First-principles data

When NaCdBr3 [R-3] is calculated with r²SCAN + SOC, the valence spin splitting is 0.00 meV, the valence spin splitting coefficient α is 0.00 eV Å, the conduction spin splitting is 0.00 meV and the conduction spin splitting coefficient α is 0.00 eV Å. When Y2In3 [Cmce] is calculated with DFT-r2SCAN, the plasma frequency is 3.64 eV, the rms Fermi velocity is 4.48 ×10⁵ m/s, the resistivity times mean free path is 17.6 ×10⁻¹⁶ Ω m², the lowest plasma frequency is 2.53 eV, the highest plasma frequency is 4.58 eV and the resistivity times mean free path along best axis is 12.4 ×10⁻¹⁶ Ω m². We ran r²SCAN+U on W2O2(PO4)(P2O7) [P-1] and found that its net moment is 0.06 μB per atom. When La2Ni8Sb [Amm2] is calculated with DFT-r2SCAN, the states at the Fermi level per eV per atom of its element (La 5d) is 0.34, the states at the Fermi level per eV per atom of its element (La 4f) is 0.045, the states at the Fermi level per eV per atom of its element (Ni 3d) is 0.73, the states at the Fermi level per eV per atom of its element (Sb 5s) is 0.033 and the states at the Fermi level per eV per atom of its element (Sb 5p) is 0.35. When CaLa2Ni4Al2 [C2/m] is calculated with DFT-r2SCAN, the quadrupole coupling size (La) is 33.3 MHz, the highest NQR line (La) is 7.12 MHz, the field gradient Vzz (Al) is 3.75 ×10²¹ V/m², the field gradient's asymmetry (Al) is 0.30, the quadrupole coupling size (Al) is 13.3 MHz and the highest NQR line (Al) is 3.92 MHz. We ran DFT-r2SCAN on SrMg6Ni6 [Immm] and found that its volume is 15.8 Å³ per atom. We ran DFT-r2SCAN on BaAg2Hg2O4 [P4/nbm] and found that its electrons per atom (filled shells, O 2p) is 5.1 and its band centre from the valence band top (filled shells, O 2p) is -2.50 eV. When TiTeSe [P2/m] is calculated with r²SCAN+rVV10, the permittivity at 633 nm (ε1) is 3.4 and the permittivity at 633 nm (ε2) is 9.6. We ran DFT-HSE06 on Ge3Te2Se [P3m1] and found that its theoretical band gap is 0.74 eV. We ran DFT-r2SCAN on Cu3GaSe4 [I-42m] and found that its absorption of a small sphere in water (400 to 700 nm) is 8.4 μm²/μm³ and its absorption of a small sphere in water (700 to 1350 nm) is 34 μm²/μm³. We ran DFT-r2SCAN on Au4InGeSb2 [Fmmm] and found that its width of hyperbolic range is 0.00 eV and its mean interband ε2 from 800 to 2500 nm is 36. When Rh3Sb [Pm-3m] is calculated with DFT-HSE06, the theoretical band gap with spin-orbit coupling is 0.00 eV. When Li3(NH)(NH2) [Pm] is calculated with DFT-r2SCAN, the mean electron mass is 0.51 electron masses. We ran r²SCAN+rVV10 on SrAs2Se4 [P1] and found that its elastic constant (C44) is 3.7 GPa, its elastic constant (C55) is 3.3 GPa, its elastic constant (C66) is 14.5 GPa, its elastic constant (C14) is 0.1 GPa, its elastic constant (C15) is -0.4 GPa and its elastic constant (C16) is -5.6 GPa. When La2ZrPt4Ga3 [P-4m2] is calculated with DFT-r2SCAN, the mean Bader charge (La) is 1.62 e, the mean Bader charge (Zr) is 1.55 e, the mean Bader charge (Pt) is -1.41 e and the mean Bader charge (Ga) is 0.28 e. When Sr3Pt3Bi4 [I-43d] is calculated with r²SCAN+rVV10 (remark: metallic, and in good metals electrons carry most of the heat), the bulk over shear modulus is 4.02, the longitudinal sound speed is 2.86 km/s, the transverse sound speed is 1.24 km/s, the mean sound speed is 1.40 km/s, the Debye temperature is 138 K and the minimum lattice thermal conductivity is 0.33 W/(m K). We ran DFT-r2SCAN on SrTaAsO6 [P312] and found that its mean electron mass is 0.67 electron masses. When Y3Zn9Si2 [Immm] is calculated with DFT-r2SCAN, the reflectance (450 nm) is 56 %, the reflectance (550 nm) is 55 %, the reflectance (633 nm) is 56 % and the reflectance (650 nm) is 56 %. When C14H13F2N3O2S [P-1] is calculated with r²SCAN+rVV10 shifted to the HSE06 gap, the refractive index at 589 nm (at 23° from a) is 1.68, the refractive index at 589 nm (at 9° from c) is 1.83 and the refractive index at 589 nm (at 25° from b) is 2.13. We ran r²SCAN+U on LiIn2TiCl6 [P-1] and found that its Neel temperature is 2.2 K, its mean field temperature is 3.1 K, its Curie Weiss temperature is -3.2 K, its magnon bandwidth is 1.7 meV, its fastest magnon speed is 1.3 km/s and its slowest magnon speed is 0.48 km/s. We ran DFT-r2SCAN on Ce2Mo2C3 [C2/m] (remark: metallic, and in good metals electrons carry most of the heat) and found that its bulk over shear modulus is 1.68, its longitudinal sound speed is 5.74 km/s, its transverse sound speed is 3.30 km/s, its mean sound speed is 3.67 km/s, its Debye temperature is 441 K and its minimum lattice thermal conductivity is 1.1 W/(m K). When C14H12N2O3 [Cc] is calculated with r²SCAN+rVV10, the nearest neighbours (H–O) is 1.00 Å, the nearest neighbours (C–H) is 1.08 Å, the nearest neighbours (C–O) is 1.24 Å, the nearest neighbours (N–N) is 1.26 Å and the nearest neighbours (C–C) is 1.38 Å. When Mg2PSe [Cmmm] is calculated with DFT-r2SCAN, the electron mass (along c) is 0.20 m_e, the electron mass (along b) is 0.33 m_e and the electron mass (along a) is 0.58 m_e. When CsBaMnO4 [Pnma] is calculated with r²SCAN+U, the nearest neighbours (Mn–O) is 1.69 Å, the nearest neighbours (Ba–O) is 2.71 Å and the nearest neighbours (Cs–O) is 2.99 Å.